Computed values

BEEF-vdW on rev-vdW-DF2 geometries run on clean Ni(111) single-crystal surface, ordered monolayer of the sulfonic acid C8H18O3S (R-SO3H → RSO3* + ½ H2, R = octyl), 3.21 molecules per nm², 1 per cell (remark: not checked against measurements; uncertain by about 0.2 μB) finished: m_spin(coated FM slab) − m_spin(uncoated FM slab) = 0.2 μB per molecule
r2SCAN+rVV10 on rev-vdW-DF2 geometries run on clean Co(0001) single-crystal surface, ordered monolayer of the alcohol C10H5F17O (R-OH → RO* + ½ H2, R = 1H,1H,2H,2H-perfluorodecyl), 2.72 molecules per nm², 1 per cell (remark: not checked against measurements; uncertain by about 0.2 μB) finished: m_spin(coated FM slab) − m_spin(uncoated FM slab) = 0.7 μB per molecule